First-principles data

Compound, Space group, Case, Method, Remark, Result
interstitial-type Ga defect near the boundary of non-crystalline Al2O3 on non-crystalline InGaZn4O7, -, "within amorphous Al2O3, 4.6 Å off interface 2, attached to 4 O in charge state q = +3, to 1 O in charge state q = +1", HSE, one site in one model; this method missed its lab check, isotropic Ga-69 hyperfine coupling of the atom with the most spin (charge state +2) 6061.3 MHz
HfO2/Ge(001) stack, -, "Ge dangling bond (backed by three Ge) with added F (charge 0; at the interface; nearest its centre are F at 0.9 Å, Ge at 0.9 Å and Ge at 2.7 Å) in a stack", PBEsol on HSE06 geometries, atoms' shifts narrowly missed their lab check; one small model of the interface, initial-state O 1s binding-energy shift caused by the defect (one atom 4.0 Å from the defect's centre) 0.10 eV; initial-state O 1s binding-energy shift caused by the defect (one atom 4.1 Å from the defect's centre) -0.05 eV; initial-state Ge 2p binding-energy shift caused by the defect (one atom 4.3 Å from the defect's centre) 0.06 eV; initial-state Hf 4f binding-energy shift caused by the defect (one atom 4.3 Å from the defect's centre) -0.01 eV; initial-state Ge 2p binding-energy shift caused by the defect (mean over 2 atoms 4.5 Å from the defect's centre) 0.07 eV
Si0.5Ge0.5(100)(2×1) with two Cl per dimer (one on each atom), -, "etch step (*Si)GeCl3 + *Si-Cl → *Si-*Si + GeCl4(g), where the two that stay were already bonded before the step (GeCl4 leaving, with a neighbour's Cl; once the site has reacted with 2 HCl), Ge center with bond distances of 2.15, 2.16 and 2.16 Å to Cl and 2.45 Å to Si before reaction, 2.45 Å bond cleaved, 1.22 nm² simulation cell", r2SCAN+rVV10, not checked against measurements; includes the strain of a crowded layer; may include the relief of strain in an etched pit; one random arrangement of the alloy, "reaction energy (to the adsorbed products, before desorption) 1.36 eV"
an N dangling bond (backed by two Si) near the interface of Si3N4 on the polar faces of Al0.25Ga0.75N, -, "4.8 Å into the amorphous Si3N4 from interface 2, the N face, (000-1), of Al0.25Ga0.75N against Si3N4, total charge 0, reaction: N-H + H′2 → N-H′ + HH′", HSE, "one path at one site in one model; more than one step, with one saddle converged; HSE06 and r2SCAN have different tops; not checked against measurements", energy of the transition state relative to the neutral passivated site alone and H2 in the gas 1.63 eV
gaseous POCl3, -, name: phosphoryl chloride, binary-encounter-Bethe (BEB) theory on G0W0 levels//ωB97X-D3(BJ), this method missed its lab check, peak total electron-impact ionization cross section 13.6 Å²
"GaN(0001), with three F for every four top Ga atoms", -, "reaction Ga* + F* + Si(CH3)3(OCH3)(g) → Ga(OCH3)* + SiF(CH3)3(g) at a top Ga atom (originally bonded to 3 N and 3 F), 1.40 nm² cell", r2SCAN+rVV10, not checked against measurements; the polar slab has an unscreened field, reaction energy of the ligand's uptake -0.79 eV
cubic yttrium(III) oxide, Ia-3, "pair made of a F-for-O substitution and a N-for-O substitution, charge 0, atom: F with 4 Y at 2.31 to 2.52 Å, 4 O at 2.88 to 2.99 Å and 1 N at 2.99 Å, part of the defect", PBEsol ΔSCF on r2SCAN geometries, "such values missed their lab check, which had only other elements", core-level F 1s binding-energy shift (relative to F on O's site at charge +1) -0.43 eV
OH-terminated α-cristobalite SiO2(101) with 4.9 single Si-OH groups per nm², -, "band of the rock of CH3 bonded to N (the 3rd highest in wavenumber of 3 such; 4 modes per cell) at the reacting site after the step O-H* + HfCp(NMe2)3 → O-Hf(C5H5)(NMe2)2* + HNMe2, cell covering 1.6 square nanometres", r2SCAN+rVV10, the product may have lower forms, share of the named motion in the band 64 %
"outward chlorine transport at the MoSi2(112) surface (tetragonal phase, Si termination)", -, "initial state: most stable subsurface site down to 2.15 Å, final state: most stable surface site, 1.2 Cl atoms nm⁻²", r2SCAN+rVV10 on rescaled rev-vdW-DF2 geometries, "not checked against measurements; a host atom moved far off its site; metastable, as a structure with a displaced host atom lies over 1 eV lower; a lower route may have been missed; the saddle leads to a state with a displaced host atom; not the effective barrier, as the route passes a lower minimum that would trap the atom", energy of the saddle point relative to the starting site (without zero-point energy) 0.14 eV
intermediate in the aqueous cleavage of the Si-O bond of Si(OH)3-OH by F⁻, -, "no further explicit waters, etchant at 1 mol/L, associative path; at this point: adduct", B3LYP-D4/C-PCM, -, Si-O distance (bond to the leaving group) 1.690 Å; Si-F distance (new bond) 1.790 Å; angle between the new bond and the bond to the leaving group 88 degrees
CH4 adsorbate on a clean amorphous Al2O3 substrate, -, "molecular adsorption, coverage 0.90 nm⁻²", r2SCAN+rVV10, "one small patch, and a learned potential made the glass", net Bader charge on the adsorbate 0.00 e; vacuum level shift on adsorption -0.42 eV
breakdown of CHCHC* into CHC* and CH* on an Ir(211) surface carrying a preadsorbed O layer of 5.5 atoms per nm², -, 1.09 nm² of surface per periodic cell, RPBE//rev-vdW-DF2, -, "activation barrier from the adsorbed reactant 1.52 eV; reverse activation barrier from the separately adsorbed products 2.04 eV; energy of the transition state less that on the clean surface, both relative to the gas 0.73 eV"
β-phase Si3N4(0001) with F and NH densities of 6.0 and 6.0 per nm², -, "F atom (bonded to Hf; one of 4 alike) of intact adsorbed HfF4, surface concentration Γ = 0.67 nm⁻²", r2SCAN ΔSCF on r2SCAN+rVV10 geometries, not checked against measurements, core-level F 1s binding-energy shift (relative to F bonded to Hf in gaseous HfF4) -1.60 eV; initial-state part of the F 1s shift (relative to F bonded to Hf in gaseous HfF4) -0.58 eV; final-state (screening) part of the F 1s shift (relative to F bonded to Hf in gaseous HfF4) -1.02 eV
pristine (001) facet of m-HfO2, -, "C atom (bonded to 2 H, O and C; one of 4 alike) of intact adsorbed Si(OEt)4, surface concentration Γ = 0.95 nm⁻²", PBEsol ΔSCF on r2SCAN+rVV10 geometries, "not checked against measurements; the surface is metastable, as it has a lower form; partly dissociated, with a bond stretched by over 18%; at best metastable, as a reacted form is lower", "core-level C 1s binding-energy shift (relative to C bonded to 2 H, O and C in gaseous Si(OEt)4) -0.09 eV"
CH2OH adsorbate on Ru(10-15) precovered with acetylacetonate (acac) at an areal density of 1.8 nm⁻², -, "1.69 nm² cell, acac: acetylacetonate", optB88-vdW//rev-vdW-DF2, the same calculation in rev-vdW-DF2 missed its lab check on clean surfaces; the clean surface's cell may differ in width, change in adsorption energy from the clean surface (positive if weaker) -0.25 eV
beta-gallia, -, "pair made of a Be-for-Ga substitution and a Si-for-Ga substitution, Ga site (4 × O, 1.84–1.87 Å), q = 0", r²SCAN, -, "Bader charge of O (one atom 0.9 Å from the defect's centre) -1.57 e; Bader charge of O (one atom 2.2 Å from the defect's centre) -1.42 e; Bader charge of O (mean over 2 atoms 2.3 Å from the defect's centre, the lower in value of 2 sorts there) -1.50 e; Bader charge of O (one atom 2.3 Å from the defect's centre, the higher in value of 2 sorts there) -1.40 e; Bader charge of Ga (one atom 2.8 Å from the defect's centre) 1.99 e; Bader charge of Ga (one atom 2.9 Å from the defect's centre) 1.99 e"
the reaction AlCl3F* → AlCl2F* + Cl* on Al/Ru-terminated RuAl(110), -, -, optB88-vdW//rev-vdW-DF2, the same calculation in rev-vdW-DF2 missed its lab check, activation barrier from the adsorbed reactant 0.30 eV
hexagonal La2O3, P-3m1, "Hf on La's site next to a vacancy of La, charge -1, spin 1/2, about C1 symmetry", HSE, this charge is never the stable one; not fully relaxed, net spin on all the Hf atoms -0.01 electrons; net spin on all the La atoms -0.01 electrons; net spin on all the O atoms 1.02 electrons
diffusion of the pair of substitutional As and a vacancy on Si sites in bulk fluorite CoSi2, -, -, RPBE, not checked against measurements, migration barrier 1.66 eV
amorphous 4:1:1 indium-gallium-zinc oxide, -, "O atom (bonded to 2 In and 1 Ga; 2.85 Å from the defect) at interstitial H (charge -1; as H on metal; nearest metals Zn at 1.7 Å, In at 1.8 Å, Ga at 2.8 Å, In at 3.3 Å and In at 3.4 Å)", LAK on r2SCAN geometries, such values missed their lab check; a learned potential made the glass; usually not the lowest form at this charge, quadrupole coupling C_Q of ¹⁷O 4.67 MHz
amorphous 1:4:1 indium-gallium-zinc oxide, -, "Ga atom (with a share of the trapped electrons; neighbours O at 1.88, 1.90 and 1.91 Å; nearest metal Ga at 2.44 Å; 2.62 Å from the defect) at an O vacancy holding one H (charge -1; as H on metal; the missing O was bonded to 1 In, 2 Ga and 1 Zn; nearest metals Ga at 1.7 Å, Zn at 2.1 Å, In at 2.3 Å, Ga at 2.6 Å and Ga at 3.4 Å)", HSE06 ΔSCF on r2SCAN geometries, "not checked against measurements; a learned potential made the glass; metals trap two of the electrons, and in HSE06 such forms are almost never as stable as charge +1; includes a lasting rearrangement of the glass; without the cell's charged background, about 0.2 eV higher per unit of positive charge", core-level Ga 2p binding-energy shift (relative to its element's mean in the defect-free film) -0.35 eV
carbon interstitial (C_i) in the vicinity of the Al2O3–4H-SiC(0001) interface, -, "0.6 Å inside the a-Al2O3 layer from interface 2, the (000-1) C face of 4H-SiC, (1 C, 1 O) bonding in the +2 charge state, (1 Al, 1 C, 1 O) in the -4 charge state", HSE, one site in one model; includes a wider rearrangement of the stack; not converged with the cell's size; this method missed its lab check, effective correlation energy U (charge -1) -1.76 eV; effective correlation energy U (charge -2) 0.90 eV; effective correlation energy U (charge -3) -0.65 eV
"OH-covered bixbyite In2O3(111), bridging OH site density 3.4 per nm²", -, "reaction O-H* + Zr(NMe2)4 → O-Zr(NMe2)3* + HNMe2 (first ligand exchange), cell cross-section 1.78 nm² parallel to the surface", r2SCAN+rVV10, -, length of the new Zr-O bond in the product 2.19 Å
otherwise H-passivated (110) surface of Si, -, "band of the Ge-H stretch of GeH2 bonded to Ge and Si (2 modes per cell) at the reacting site after the step Ge2H6(g) → Ge2H5* + H* (at two bonded surface atoms (bare Si and bare Si)), cell covering 1.3 square nanometres", GGA-PBEsol, the product may have lower forms, harmonic wavenumber (intensity-weighted mean) 2051 cm-1
8-formula-unit SrZrO3 perovskite supercell with 4 Sn substituted for Zr, -, "one special quasirandom structure relaxed to zero stress, space group P-1, pseudocubic a ≤ b ≤ c", GGA-PBEsol, the same calculation in PBEsol on the r2SCAN+rVV10 structure missed its lab check, optical permittivity along a 4.46; optical permittivity along b 4.49; optical permittivity along c 4.49
freestanding (001)-oriented monoclinic ZrO2 (P21/c) thin film with a thickness of 6 cation layers, -, "2×1 cell, bare, doped with 1 N for O and 1 F for O per 54 Å² cell, dopants in the middle layers", r2SCAN+rVV10, not checked against measurements, mean number of cations bound to F 3; mean bond length of F 2.240 Å; mean Bader charge of F -0.81 e; mean number of cations bound to N 4; mean bond length of N 2.170 Å; mean Bader charge of N -1.69 e
O vacancy near the amorphous Al2O3/amorphous SiO2 interface, -, "6.1 Å into the amorphous SiO2 from interface 1, total charge 0, reaction: among the atoms of Si-Si + a free H atom, a step that forms Si-H", HSE, one path at one site in one model; not checked against measurements, reaction energy (final less initial state) -3.38 eV
germanium, -, "substitutional W dopant, at the measured lattice, charge -1, spin 1/2, about D2d symmetry, nucleus: W with 4 Ge at 2.44 to 2.45 Å, part of the defect and with the most spin", DD-PBE0 on HSE06 geometries, -, net spin on the atom (in its Voronoi cell) 0.803 electrons
gaseous ZrCl3(NMe2), -, name: trichloro(dimethylamido)zirconium, G0W0@ωB97X-D3(BJ)//ωB97X-D3(BJ), not checked against measurements, "binding energy of occupied level 13 (counted from the highest, with levels of like energy grouped) 16.3 eV; binding energy of occupied level 14 (counted from the highest, with levels of like energy grouped) 16.6 eV; binding energy of occupied level 15 (counted from the highest, with levels of like energy grouped) 20.7 eV; binding energy of occupied level 16 (counted from the highest, with levels of like energy grouped) 23.8 eV; binding energy of occupied level 17 (counted from the highest, with levels of like energy grouped) 24.2 eV; binding energy of occupied level 18 (counted from the highest, with levels of like energy grouped) 28.0 eV"
amorphous 3:1:1 indium-gallium-zinc oxide, -, "Ga atom (with a share of the trapped electrons; neighbours O at 1.87, 1.91 and 1.95 Å; nearest metal In at 2.63 Å; 1.64 Å from the defect) at an O vacancy with one H 4.0 Å away (charge -1; as H on metal; the missing O was bonded to 2 In and 2 Zn; the metals nearest to the vacant site are Ga at 1.6 Å, In at 1.6 Å, Zn at 2.1 Å, Ga at 3.2 Å and Zn at 3.4 Å)", r2SCAN ΔSCF, "not checked against measurements; a learned potential made the glass; it may ionize in a larger cell; metals trap two of the electrons, and in HSE06 such forms are almost never as stable as charge +1; without the cell's charged background, about 0.2 eV higher per unit of positive charge", core-level Ga 2p binding-energy shift (relative to its element's mean in the defect-free film) -0.38 eV
a-GeS2, -, "reaction Ge-S + H2S → Ge-SH + H-S of one molecule with one Ge-S bond, one representative site, d(Ge–S) = 2.21 Å, ∠Ge–S–Ge = 98°, attacked Ge bound to 4 S, leaving S to 2 Ge", PBE0-D3(BJ) on r2SCAN+rVV10 geometries, the same calculation in r2SCAN+rVV10 missed its lab check on reaction energies; a learned potential made the glass, "reaction energy (from the free gas and the empty glass, negative if favourable) 0.54 eV"
gaseous MoO(OEt), -, name: ethoxooxomolybdenum, G0W0@ωB97X-D3(BJ)//ωB97X-D3(BJ), not checked against measurements, "binding energy of occupied level 1 (counted from the highest, with levels of like energy grouped) 7.8 eV; binding energy of occupied level 2 (counted from the highest, with levels of like energy grouped) 9.1 eV; binding energy of occupied level 3 (counted from the highest, with levels of like energy grouped) 11.1 eV; binding energy of occupied level 4 (counted from the highest, with levels of like energy grouped) 11.1 eV; binding energy of occupied level 5 (counted from the highest, with levels of like energy grouped) 11.3 eV; binding energy of occupied level 6 (counted from the highest, with levels of like energy grouped) 11.4 eV"